Simulation summary

Ga4SbAsBi2 (space group I-4); r2SCAN+D4 (remark: doubtful: it includes the strain energy of another functional's geometry); ΔHf -0.14 eV/atom
W5MoAl2 (space group P-4m2); DFT-r2SCAN; ΔHf -0.11 eV/atom
NbCo2Zn (space group Fm-3m); DFT-HSE06 (remark: doubtful; without LO-TO splitting); maximum zone-center phonon frequency (no LO-TO splitting) 235 cm-1
YCa2SbO6 (space group R3); DFT-r2SCAN; hole effective mass mh* harmonically averaged over directions 3.129 m_0
LaScAs (space group P4/nmm), on the lattice of SrScAs; DFT-PBEsol; ρ0 × λ (∥ c) 17.36 10⁻¹⁶ Ω m²
BaAlGaB2O7 (space group R3), +1.2% uniaxial strain along [11-20]; DD-RSH-CAM; theoretical band gap 8.87 eV
Ti2PtSi2 (space group P4/mbm); DFT (LDA) (remark: doubtful: it includes the strain energy of another functional's geometry); ΔHf -0.98 eV/atom
AuAlS2 (space group P2/c), +0.75% uniaxial strain along [001]; DFT-r2SCAN (remark: without LO-TO splitting); maximum zone-center phonon frequency (no LO-TO splitting) 437 cm-1
Au2Cu3 (space group R-3m); DFT-HSE06 (remark: doubtful: it includes the strain energy of another functional's geometry); ΔHf 0.04 eV/atom
RaSnF6 (space group R-3); DFT-PBEsol; theoretical band gap 5.16 eV
CsAlSeS (space group Ama2); r2SCAN+D4 (remark: doubtful: it includes the strain energy of another functional's geometry); ΔH_mix relative to CsAlS2 (Ama2) and CsAlSe2 (Ama2) -8.364 meV per atom
AsSI (space group C2/m), on the lattice of SbSI; MACE-MPA-0+D3(BJ) (machine-learned potential); wavenumber of the lowest-lying optical phonon at the Brillouin zone centre (negative if imaginary) -60.07 cm-1
BaCaF4 (space group I41/amd); DFT-r2SCAN; theoretical band gap 7.38 eV
FeAgO4 (space group I-4), on the lattice of RuAgO4; OFR2; net magnetic moment μ 0.18 μB per atom
K2Pt (space group Fm-3m); PBE0; theoretical minimum direct band gap 2.861 eV
Cd2SnSiAsSb3 (space group P1); DFT (LDA); maximum zone-centre phonon frequency ω_max of the modelled cell 349.4 cm-1; ΔH_mix relative to Cd2Sn2AsSb3 (C2) and Cd2Si2AsSb3 (C2) 2.587 meV per atom